DFT results

gas-phase reaction WCl5(PMe3) → WCl5 + PMe3 by CCSD(T)//PBE0-D3(BJ) (remark: spin-orbit coupling is treated only roughly) => bond dissociation enthalpy at 298 K 145.6 kJ/mol
gas-phase reaction Ti(OMe)4(NHMe2) → Ti(OMe)4 + HNMe2 by ωB97M(2)//PBE0-D3(BJ) (remark: not checked against measurements) => bond dissociation enthalpy at 298 K 64.4 kJ/mol
the gas-phase reaction Ru(PhEt)(tBu-dad) → Ru(tBu-dad) + PhEt, PhEt: ethylbenzene, tBu-dad: 1,4-di-tert-butyl-1,4-diazabutadiene by ωB97M-V//PBE0-D3(BJ) (remark: not checked against measurements; a ground state's spin is unsure) => bond dissociation enthalpy at 298 K 279.5 kJ/mol, Gibbs energy of reaction at 298 K and 1 bar 206 kJ/mol, Gibbs energy of reaction at 500 K and 1 bar 158 kJ/mol, Gibbs energy of reaction at 700 K and 1 bar 111 kJ/mol
gas-phase reaction Nb(NEtMe)5 → Nb(NEtMe)4 + NEtMe by ωB97M-V//PBE0-D3(BJ) (remark: not checked against measurements) => bond dissociation enthalpy at 298 K 205.2 kJ/mol, Gibbs energy of reaction at 298 K and 1 bar 131 kJ/mol, Gibbs energy of reaction at 500 K and 1 bar 82 kJ/mol, Gibbs energy of reaction at 700 K and 1 bar 36 kJ/mol
gas-phase reaction ZnEt2(OH2) → ZnEt2 + H2O by ωB97M(2)//PBE0-D3(BJ) (remark: not checked against measurements) => bond dissociation enthalpy at 298 K 21.2 kJ/mol
the gas-phase reaction LaCp3(NMe3) → LaCp3 + NMe3 by r²SCAN-D4//PBE0-D3(BJ) (remark: not checked against measurements) => bond dissociation enthalpy at 298 K 71.2 kJ/mol
the gas-phase reaction AlMe2Cl(PH3) → AlMe2Cl + PH3 by CCSD(T)//PBE0-D3(BJ) => bond dissociation enthalpy at 298 K 47.0 kJ/mol
gas-phase reaction Zn(NMe2)(OH) → Zn(NMe2) + OH by ωB97M(2)//PBE0-D3(BJ) (remark: not checked against measurements) => bond dissociation enthalpy at 298 K 424.7 kJ/mol
the gas-phase reaction Cr(PF3)6 → Cr(PF3)5 + PF3 by PBE0-D3(BJ) (remark: this method missed its lab check) => bond dissociation enthalpy at 298 K 202.4 kJ/mol, reaction entropy at 298 K and 1 bar 230 J/(mol K)
gas-phase reaction SiMe3(CH2tBu) → SiMe3 + CH2tBu by ωB97M-V//PBE0-D3(BJ) => bond dissociation enthalpy at 298 K 377.2 kJ/mol, Gibbs energy of reaction at 298 K and 1 bar 318 kJ/mol, Gibbs energy of reaction at 500 K and 1 bar 276 kJ/mol, Gibbs energy of reaction at 700 K and 1 bar 235 kJ/mol
gas-phase reaction TiEt3 → TiEt2 + Et by CCSD(T)//PBE0-D3(BJ) => bond dissociation enthalpy at 298 K 254.3 kJ/mol
gas-phase reaction SiH → Si + H by ωB97M-V//PBE0-D3(BJ) => bond dissociation enthalpy at 298 K 303.3 kJ/mol, Gibbs energy of reaction at 298 K and 1 bar 278 kJ/mol, Gibbs energy of reaction at 500 K and 1 bar 260 kJ/mol, Gibbs energy of reaction at 700 K and 1 bar 242 kJ/mol